Task: estimate the r2SCAN ΔSCF on r2SCAN+rVV10 geometries result for a C atom (in C4H13MoN2; bonded to 3 H and N; 2.5 Å above the adsorbate-free surface's top heavy atom; one of 2 alike) of the adsorbed product of the step O-Mo(NMe2)3* → O-MoH(NMe2)2* + MeN=CH2 (earlier: Mo(NMe2)4 binds at O-H and loses NMe2 as HNMe2) on hydroxylated α-cristobalite SiO$_{2}$(101) (single silanols, 4.9 OH/nm²) (at a coverage of 0.61/nm²) (remark: not checked against measurements; not fully relaxed in its magnetic state; the product may have lower forms).
Answer: core-level C 1s binding-energy shift (relative to C bonded to 3 H and N in gaseous Mo(NMe2)4) 0.96 eV, initial-state part of the C 1s shift (relative to C bonded to 3 H and N in gaseous Mo(NMe2)4) 1.40 eV and final-state (screening) part of the C 1s shift (relative to C bonded to 3 H and N in gaseous Mo(NMe2)4) -0.44 eV

Q: What does r2SCAN ΔSCF on r2SCAN+rVV10 geometries give for a C atom (bonded to H, N and C, and to Hf of the surface) of intact adsorbed pyrrole on (-111)-oriented monoclinic HfO$_{2}$ after surface hydroxylation (2.3 × 10¹⁴ terminal and 2.3 × 10¹⁴ bridging OH groups/cm²) (at a coverage of 0.76/nm²) (remark: not checked against measurements)?
A: The core-level C 1s binding-energy shift (relative to C bonded to H, N and C in gaseous pyrrole) is -0.60 eV, the initial-state part of the C 1s shift (relative to C bonded to H, N and C in gaseous pyrrole) is 0.70 eV and the final-state (screening) part of the C 1s shift (relative to C bonded to H, N and C in gaseous pyrrole) is -1.30 eV.